Calculated properties

PBE0-D3(BJ) gives the gas-phase reaction Mo(NEtMe)6 → MoH(NEtMe)5 + MeN=CHMe (remark: not checked against measurements) a reaction enthalpy at 298 K of 117.1 kJ/mol and a ΔS of reaction at T = 298 K and p = 1 bar of 223 J/(mol K).
CCSD(T)//ωB97X-D3(BJ) predicts that the protolysis reaction RhCl(CO)₂(g) + CH₃CH(CH₃)OH(g) → Rh(CH₃CH(CH₃)O)(CO)₂(g) + HCl(g) (remark: the same calculation in ωB97M-V missed its lab check on transition metals' reaction enthalpies) has an enthalpy of reaction at 298 K of 37.6 kJ/mol.
CCSD(T)//PBE0-D3(BJ) predicts that the gas-phase reaction CoCp(CO)2 + NH3 → Co(NH2)(CO)2 + CpH (remark: not checked against measurements; a ground state's spin is unsure; a large T1 diagnostic) has a reaction enthalpy at 298 K of 243.9 kJ/mol.
r2SCAN-D4//PBE0-D3(BJ) predicts that the gas-phase reaction MoBr5 + NH3 → MoBr4(NH2) + HBr (remark: not checked against measurements) has a reaction enthalpy at 298 K of -0.8 kJ/mol.
PBE0-D3(BJ) predicts that the gas-phase reaction Y(iPr-amd)3 + H2O → Y(OH)(iPr-amd)2 + HiPr-amd (iPr-amd: N,N'-diisopropylacetamidinato) (remark: not checked against measurements) has a reaction enthalpy at 298 K of 47.4 kJ/mol and a ΔS of reaction at T = 298 K and p = 1 bar of 86 J/(mol K).
r2SCAN-D4//ωB97X-D3(BJ) gives the gas-phase reaction MoO2Br2 + Si(OCH3)(OSiH3)3 → MoO2(OSi(OSiH3)3)Br + CH3Br (second reactant: a molecular model of a methoxy group; surface modeled: silica) (remark: not checked against measurements) an enthalpy of reaction at 298 K of -25.5 kJ/mol.
PBE0-D3(BJ)//ωB97X-D3(BJ) gives the vapor-phase conversion of RuOF₄ and SiCl₃ into RuOF₃ and SiCl₃F by an abstraction mechanism (remark: the same calculation in ωB97M-V missed its lab check on transition metals' reaction enthalpies) an enthalpy of reaction at 298 K of -342.2 kJ/mol.
r2SCAN-D4//PBE0-D3(BJ) predicts that the gas-phase reaction RuCpEt(CO)2 + H2O → RuEt(OH)(CO)2 + CpH (remark: not checked against measurements) has a reaction enthalpy at 298 K of 156.2 kJ/mol.